DFT results

When Hg2ZnTe3 (Imm2) is calculated with HSE06, the theoretical band gap is 0.6 eV.
When the (11-20) surface of CdHgTe2 (R3m) (9.4 Å film) is calculated with PBE, the ionization potential is 5.1 eV.
We ran PBE+D3(BJ) on a sheet of BiSbTe3 (P21/m) (number of layers: 2) and found that its mean electron mass is 0.09 electron masses.
When a (010)-oriented HfTiS4 surface (Pc) (film thickness 18.6 Å) is calculated with PBE, the surface energy is 0.8 J/m².
We ran PBEsol on HfZrSi2S2 (Imma) and found that its theoretical band gap is 0.0 eV.
We ran PBEsol on fcc Ti and found that its density of states within about 0.2 eV of the Fermi level is 1.645 states/eV per atom and its mean Fermi velocity is 3.566 10⁵ m/s.
We ran PBE on NaLiTaNbO6 (R3) and found that its energy of formation is -2.6 eV per atom.
When Mg3Cd3Zn6Se4S8 (Cm) is calculated with PBE, the mean electron mass is 0.16 electron masses.
When a sheet of AlN is calculated with rSCAN, the electron affinity is 2.2 eV.
We ran rev-vdW-DF2 on the neutral Te self-interstitial (Te_i) in SnBiSbTe4 (R3m) (28-site supercell, all Δμ = 0 relative to the elemental phases) and found that its defect formation energy is 2.0 eV.
When a Cl-for-Te substitution (ClTe) (site 5 of 7) in WMo3SeTe7 (P3m1) (sublattice concentration 1/28) is calculated with rVV10, the substitution energy is -0.4 eV.
When a (10-11)-oriented hcp Rh surface (film thickness 12.3 Å) is calculated with PET-OMat-S (machine-learned potential), the surface energy is 2.1 J/m².